With r2SCAN+rVV10, we obtain for monoclinic BaCaGeS4 (P21/m) a bulk modulus B of 39 GPa.

Calculations on ZrMo2O8 (C2/c) (at 300 K) with r²SCAN yield a phonon frequency below which 50% of the heat is carried for a grain size of 100 nm of 81 cm⁻¹ and a phonon frequency below which 90% of the heat is carried for a grain size of 100 nm of 589 cm⁻¹.

With r2SCAN + SOC, we obtain for mobile electrons in orthorhombic GeRuSe (Pmn21) (remark: The undoped crystal's own electrons and holes change the coefficient by 10 μV/K or more up to 10¹⁸ per cm³ at 600 K and up to 10¹⁹ at 900 K, and the second set's often at heavier doping and lower temperature too. Those values hang on the gap, and on giving electrons and holes the same relaxation time. r2SCAN usually makes a gap too narrow. HSE06 gives these bands a gap of 1.10 eV) a thermopower at room temperature for a doping level of 1e+18 cm⁻³ of -529 μV/K, a thermopower at room temperature for a doping level of 1e+19 cm⁻³ of -334 μV/K, a thermopower at room temperature for a doping level of 1e+20 cm⁻³ of -164 μV/K and a thermopower at room temperature for a doping level of 1e+21 cm⁻³ of -51 μV/K.

Calculations on Ba3SrMg4F16 (Cm) with r²SCAN (remark: signs depend on the cell's orientation) yield an EO coefficient r53 of -0.23 pm/V, an EO coefficient r51 of 0.15 pm/V, an EO coefficient r21 of 0.13 pm/V and an EO coefficient r42 of -0.05 pm/V.

With r²SCAN, we obtain for LaAlO3 (Imma) (at 600 K) a lattice thermal conductivity of 5.6 W m⁻¹ K⁻¹, an isotopically pure κ_ph of 5.6 W m⁻¹ K⁻¹, a phonon thermal conductivity κ_ph in grains of size 100 nm of 5.2 W m⁻¹ K⁻¹, a lattice thermal diffusivity α_L of 1.6 mm²/s, a constant-volume heat capacity of 3.50 MJ/(m³ K) and a mode-heat-capacity-weighted average anharmonic linewidth as a percentage of frequency of 4.8.

Calculations on orthorhombic hafnium germanide (Hf5Ge4) (Pnma) with r²SCAN yield a first moment of the normalized hafnium partial phonon density of states of 122 cm⁻¹ and a first moment of the normalized germanium partial phonon density of states of 189 cm⁻¹.

Calculations on electrons in Ba2TeSe (R-3m) with r2SCAN + SOC yield a thermopower at room temperature for a doping level of 1e+18 cm⁻³ of -494 μV/K, a thermopower at room temperature for a doping level of 1e+19 cm⁻³ of -298 μV/K, a thermopower at room temperature for a doping level of 1e+20 cm⁻³ of -124 μV/K and a thermopower at room temperature for a doping level of 1e+21 cm⁻³ of -31 μV/K.

Calculations on monoclinic lead titanium oxide (PbTi3O7) (P21/m) with r²SCAN yield a maximum phonon frequency of 926 cm⁻¹, a highest zone-center longitudinal optical phonon frequency of 906 cm⁻¹, an average phonon frequency ⟨ω⟩ of 355 cm⁻¹, a Debye temperature Θ_D based on the mean phonon frequency ⟨ω⟩ of 681 K, a maximum phonon gap of 0 cm⁻¹ and a vibrational zero-point energy of 66.1 meV per atom.

With r²SCAN, we obtain for orthorhombic potassium copper zirconium fluoride (KCuZrF7) (Cmcm) a maximum phonon frequency of 644 cm⁻¹, a highest zone-center longitudinal optical phonon frequency of 644 cm⁻¹, an average phonon frequency ⟨ω⟩ of 264 cm⁻¹, a Debye temperature Θ_D based on the mean phonon frequency ⟨ω⟩ of 507 K, a maximum phonon gap of 18 cm⁻¹ and a vibrational zero-point energy of 49.1 meV per atom.

With HSE06 + SOC, we obtain for holes in rhombohedral Ba2BrN (R-3m) a maximum S²σ/τ at room temperature of 19 ×10¹⁰ W/(m K² s), a maximum S²σ/τ at 600 K of 30 ×10¹⁰ W/(m K² s) and a maximum S²σ/τ at 900 K of 36 ×10¹⁰ W/(m K² s).

Calculations on CaLaCuSe2S (Cmcm) with HSE06 + SOC yield an intrinsic conductivity normalised by the relaxation time τ at 900 K of 6.1e-05 ×10¹⁸ per Ω m s.

With r2SCAN+U, we obtain for monoclinic CoO10P2V2 (P21/c) a % change in a per 1% change in cell volume of 0.13, a percent change in lattice parameter b per 1% change in volume of 0.41 and a per cent change in c-axis length for a unit-cell volume change of 1 per cent of 0.52.

With r2SCAN + SOC, we obtain for electrons in Cu2HgGeTe2Se2 (C2) (remark: The undoped crystal's own electrons and holes change the coefficient by 10 μV/K or more up to 10¹⁹ per cm³ at 300 K, up to 10¹⁹ at 600 K and up to 10²⁰ at 900 K, and the second set's often at heavier doping and lower temperature too. Those values hang on the overlap, and on giving electrons and holes the same relaxation time. r2SCAN can close a real gap. HSE06 gives these bands a gap of 0.34 eV) a maximum S²σ/τ at room temperature of 3.8 ×10¹⁰ W/(m K² s), a maximum S²σ/τ at 600 K of 11 ×10¹⁰ W/(m K² s) and a maximum S²σ/τ at 900 K of 20 ×10¹⁰ W/(m K² s).

With r²SCAN, we obtain for delafossite AgO2Sc a dω/dP of the highest-frequency phonon of 5.9 cm-1/GPa, a Grüneisen constant of the highest-frequency vibration of 1.22, a smallest Gruneisen parameter of phonon modes at 50 cm-1 and above of -0.9 and a bulk modulus B of 133 GPa.

With HSE06 + SOC, we obtain for holes in La3ReO8 (Cmcm) a thermopower at 600 K for a doping level of 1e+18 cm⁻³ of 796 μV/K, a thermopower at 600 K for a doping level of 1e+19 cm⁻³ of 597 μV/K, a thermopower at 600 K for a doping level of 1e+20 cm⁻³ of 399 μV/K and a thermopower at 600 K for a doping level of 1e+21 cm⁻³ of 201 μV/K.

Calculations on hexagonal PSbTiZr (P63mc) with PBEsol + SOC yield a TCR at room temperature of 0.39 % per K, a volume resistivity at 77 K of 3.7 micro-ohm cm, an electrical resistivity ρ at room temperature of a 8 nm wire oriented along the most favourable of the three axes of 69 micro-ohm cm, a 300 K current-weighted mean free path of conduction electrons of 14 nm, a Drude lifetime τ_D at room temperature of 33 fs and an electron thermal conductivity k_e at room temperature (WF law) of 22 W m⁻¹ K⁻¹.